First-principles data

Compound; Space group; Case; Functional; Remark; Result
Ta3Au2; I4/mmm; -; GGA-PBEsol; -; compression modulus 216 GPa
Ti2N; R-3m; lattice fixed to that of Mo2N; r²SCAN; -; "average nearest-neighbour interatomic distance 2.051 Å; mean distance between the titanium site and the 3 closest atoms 2.051 Å"
Ir2CuAl; P4/mmm; -; GGA-PBEsol; -; "frequency of the lowest Γ-point optical mode (negative values denote imaginary frequencies) 72.38 cm-1; phonon-limited basal-plane resistivity at 300 K 17.78 μΩ·cm; phonon-induced electrical resistivity in the c direction at 300 K 17.81 μΩ·cm; λ 0.349; mean free path of electrons at 300 K 4.970 nm"
KInS2; I-4m2; -; AK13; -; hole effective mass m_h* harmonically averaged over directions 1.799 m_0
Hf2MoIn; Cmmm; -; MS-PBEl; -; V/N 19.8 Å³/atom
Mg2LaZnP3; P63/mmc; -; BEEF-vdW; without LO-TO splitting; highest phonon wavenumber at q = 0 (without LO–TO splitting) 406 cm-1
RbAcSeTe; R3m; -; HSE03; -; computed smallest direct gap 2.931 eV
H2InI2Br3; P1; -; PBEsol+D3(BJ); -; V/N 27.4 Å³/atom
BaSr3Pt2I2; Pm; -; PET-MAD-S 1.6 (machine-learned potential); -; "G_Hill 14.52 GPa; VRH Young's modulus 37.61 GPa; highest Γ-point phonon frequency of the simulation cell 144.2 cm-1; Sr2PtI–Ba2PtI mixing energy (P21/m endmembers as reference) 17.68 meV per atom; ν_VRH 0.296; polycrystalline longitudinal elastic wave velocity v_l 2.780 km/s"
Ti4WV3C4; R3m; -; GGA-PBEsol; doubtful: the cell is unstable against strain in DFT; "elastic modulus C11 260.3 GPa; elastic modulus C12 183.2 GPa; elastic modulus C13 136.1 GPa; elastic modulus C33 321.4 GPa; elastic modulus C44 -1.88 GPa"
Sr3VPO8; R3m; -; PET-OMAD-S (machine-learned potential); -; frequency of the lowest Γ-point optical mode (negative values denote imaginary frequencies) -50.68 cm-1
YNi2In; R-3m; -; HSE06; -; V/N 17.8 Å³/atom
Y2Ir2Li; Immm; -; LAK; -; electronic DOS in a window of about ±0.2 eV centered on the Fermi energy 0.381 states/eV per atom
CdZn4S3Te2; R3m; 1 GPa; HSE06; -; volumetric strain -1.662 %
Na2LaInTe4; P2/m; -; LAK; -; computed energy gap 0.47 eV
TiTaSi2; Pmc21; -; GGA-PBEsol; -; "frequency of the lowest Γ-point optical mode (negative values denote imaginary frequencies) 120.0 cm-1; λ 0.434; mean free path of electrons at 300 K 4.989 nm"